{"formula": "monoclinic KNpO2(NO3)3", "sg": "C2/c, monoclinic", "xc": "r2SCAN+U", "depth of the other spin channel's band edge below the valence band maximum [eV]": 0.50, "spin splitting between the conduction band edges [eV]": 0.52}
{"formula": "triclinic Mn5Sb(PO4)6", "sg": "P1, triclinic", "xc": "r2SCAN+U", "depth of the other spin channel's band edge below the valence band maximum [eV]": 0.07, "spin splitting between the conduction band edges [eV]": 0.03}
{"formula": "trigonal LiTlPaCl6", "sg": "P-31c, trigonal", "xc": "r2SCAN+rVV10", "depth of the other spin channel's band edge below the valence band maximum [eV]": 2.15, "spin splitting between the conduction band edges [eV]": 0.34}
{"formula": "monoclinic Li4Mn3Fe3Te2O16", "sg": "Cm, monoclinic", "xc": "r2SCAN+U", "depth of the other spin channel's band edge below the valence band maximum [eV]": 1.23, "spin splitting between the conduction band edges [eV]": 0.88}
{"formula": "K6EuI8", "sg": "Fm-3m", "xc": "r2SCAN+rVV10", "depth of the other spin channel's band edge below the valence band maximum [eV]": 2.98, "spin splitting between the conduction band edges [eV]": 0.05}
{"formula": "orthorhombic Cs2MnNbSe4", "sg": "Fddd, orthorhombic", "xc": "r2SCAN+rVV10", "depth of the other spin channel's band edge below the valence band maximum [eV]": 1.08, "spin splitting between the conduction band edges [eV]": 0.53}
{"formula": "rhombohedral NiIrF6", "sg": "R-3, rhombohedral", "xc": "r2SCAN+U", "depth of the other spin channel's band edge below the valence band maximum [eV]": 0.17, "spin splitting between the conduction band edges [eV]": 2.39}
{"formula": "monoclinic C12H14CoN4O6S2", "sg": "P2_1/c, monoclinic", "xc": "r2SCAN+rVV10", "depth of the other spin channel's band edge below the valence band maximum [eV]": 0.59, "spin splitting between the conduction band edges [eV]": 0.35}
{"formula": "SnWF6", "sg": "C2/c", "xc": "r2SCAN+U", "depth of the other spin channel's band edge below the valence band maximum [eV]": 1.56, "spin splitting between the conduction band edges [eV]": 0.97}
{"formula": "orthorhombic GaVO3", "sg": "Pnma, orthorhombic", "xc": "r2SCAN+U", "depth of the other spin channel's band edge below the valence band maximum [eV]": 1.66, "spin splitting between the conduction band edges [eV]": 0.78}
{"formula": "orthorhombic NbP2O7", "sg": "Pca2_1, orthorhombic", "xc": "DFT-r2SCAN", "depth of the other spin channel's band edge below the valence band maximum [eV]": 3.63, "spin splitting between the conduction band edges [eV]": 0.48}
{"formula": "cubic CaCu3Ga2Ru2O12", "sg": "Pn-3, cubic", "xc": "r2SCAN+U", "depth of the other spin channel's band edge below the valence band maximum [eV]": 0.40, "spin splitting between the conduction band edges [eV]": 0.91}
{"formula": "CsCeSiS4", "sg": "Pnma", "xc": "r2SCAN+rVV10", "depth of the other spin channel's band edge below the valence band maximum [eV]": 1.51, "spin splitting between the conduction band edges [eV]": 0.81}
{"formula": "monoclinic Ba4Co6F19", "sg": "C2, monoclinic", "xc": "r2SCAN+U", "depth of the other spin channel's band edge below the valence band maximum [eV]": 2.23, "spin splitting between the conduction band edges [eV]": 0.02}
{"formula": "AmCm3V4O16", "sg": "C222", "xc": "DFT-r2SCAN", "depth of the other spin channel's band edge below the valence band maximum [eV]": 1.31, "spin splitting between the conduction band edges [eV]": 0.71}
{"formula": "LiUCl4", "sg": "I41/a", "xc": "r2SCAN+U", "depth of the other spin channel's band edge below the valence band maximum [eV]": 2.78, "spin splitting between the conduction band edges [eV]": 0.83}
{"formula": "RbLi2MnCl6", "sg": "P1", "xc": "r2SCAN+U+rVV10", "depth of the other spin channel's band edge below the valence band maximum [eV]": 0.43, "spin splitting between the conduction band edges [eV]": 2.61}
{"formula": "Y2NiMnO6", "sg": "P21/c", "xc": "r2SCAN+U", "depth of the other spin channel's band edge below the valence band maximum [eV]": 0.42, "spin splitting between the conduction band edges [eV]": 0.82}
{"formula": "monoclinic CoBr2·4H2O", "sg": "P2_1/c, monoclinic", "xc": "r2SCAN+U+rVV10", "depth of the other spin channel's band edge below the valence band maximum [eV]": 0.01, "spin splitting between the conduction band edges [eV]": 0.99}
{"formula": "monoclinic NaCeBr4", "sg": "C2/m, monoclinic", "xc": "r2SCAN+rVV10", "depth of the other spin channel's band edge below the valence band maximum [eV]": 1.81, "spin splitting between the conduction band edges [eV]": 0.79}
{"formula": "rhombohedral FeSnF6·6H2O", "sg": "R-3, rhombohedral", "xc": "r2SCAN+U+rVV10", "depth of the other spin channel's band edge below the valence band maximum [eV]": 1.65, "spin splitting between the conduction band edges [eV]": 0.04}
{"formula": "rhombohedral RbIn2PuBr6", "sg": "R3, rhombohedral", "xc": "r2SCAN+U", "depth of the other spin channel's band edge below the valence band maximum [eV]": 0.14, "spin splitting between the conduction band edges [eV]": 1.70}
{"formula": "triclinic Ba2MgV2Si4O14", "sg": "P1, triclinic", "xc": "r2SCAN+U", "depth of the other spin channel's band edge below the valence band maximum [eV]": 2.65, "spin splitting between the conduction band edges [eV]": 1.10}
{"formula": "orthorhombic LiMn(HPO4)2", "sg": "P2_12_12, orthorhombic", "xc": "r2SCAN+U", "depth of the other spin channel's band edge below the valence band maximum [eV]": 0.72, "spin splitting between the conduction band edges [eV]": 2.22}
{"formula": "orthorhombic BaAgPuTe3", "sg": "Cmcm, orthorhombic", "xc": "r2SCAN+rVV10", "depth of the other spin channel's band edge below the valence band maximum [eV]": 0.62, "spin splitting between the conduction band edges [eV]": 0.80}
{"formula": "triclinic VBr3", "sg": "P-1, triclinic", "xc": "r2SCAN+U+rVV10", "depth of the other spin channel's band edge below the valence band maximum [eV]": 0.67, "spin splitting between the conduction band edges [eV]": 1.20}
{"formula": "orthorhombic Fr2FeS2", "sg": "Ibam, orthorhombic", "xc": "r2SCAN+rVV10", "depth of the other spin channel's band edge below the valence band maximum [eV]": 0.50, "spin splitting between the conduction band edges [eV]": 0.35}
{"formula": "monoclinic HgCrPuO6", "sg": "C2/c, monoclinic", "xc": "r2SCAN+U", "depth of the other spin channel's band edge below the valence band maximum [eV]": 0.99, "spin splitting between the conduction band edges [eV]": 0.64}
{"formula": "rhombohedral NiReF6", "sg": "R-3, rhombohedral", "xc": "r2SCAN+U", "depth of the other spin channel's band edge below the valence band maximum [eV]": 2.69, "spin splitting between the conduction band edges [eV]": 0.36}
{"formula": "triclinic MgV4O4(PO4)4", "sg": "P-1, triclinic", "xc": "r2SCAN+U", "depth of the other spin channel's band edge below the valence band maximum [eV]": 1.42, "spin splitting between the conduction band edges [eV]": 0.37}
{"formula": "V9O22", "sg": "P21", "xc": "r2SCAN+U", "depth of the other spin channel's band edge below the valence band maximum [eV]": 1.42, "spin splitting between the conduction band edges [eV]": 0.05}
{"formula": "rhombohedral Cs2Zn3NpF12", "sg": "R-3m, rhombohedral", "xc": "r2SCAN+U", "depth of the other spin channel's band edge below the valence band maximum [eV]": 0.00, "spin splitting between the conduction band edges [eV]": 0.26}